Computed values

Within HSE06 on r²SCAN+rVV10 geometries, the P21/c monoclinic phase of ZrO2 with Co dopants at 6.25% of cation sites and charge-neutralizing O vacancies at 3.12% of sites (stress-free, one quasi-random Zr30Co2O62 cell) (remark: not checked against measurements) is found to have a ΔE relative to the polar Pca2_1 phase of -66.5 meV per formula unit. Within r2SCAN, (Y, Nb):HfO2, antipolar orthorhombic Pbca, Y/(all cations) = 12.5%, Nb/(all cations) = 12.5% (stress-free, one quasi-random Hf24Y4Nb4O64 cell) (remark: not checked against measurements) is found to have a ΔE relative to the polar Pca2_1 phase of -10.0 meV per formula unit. antipolar orthorhombic (Pbca) Hf0.5Zr0.5O2 with Al on 6.25% of the cation sites and compensating vacancies on 1.56% of the O sites (stress-free, one quasi-random Hf15Zr15Al2O63 cell) was studied in PBEsol (remark: not checked against measurements), where its ΔE relative to the polar Pca2_1 phase equals 0.6 meV per formula unit. Ti-substituted Pbca ZrO2 (antipolar orthorhombic), Ti/(all cations) = 12.5% (stress-free, one quasi-random Zr28Ti4O64 cell) was studied in r²SCAN+rVV10 (remark: not checked against measurements), where its ΔE relative to the polar Pca2_1 phase equals -7.2 meV per formula unit.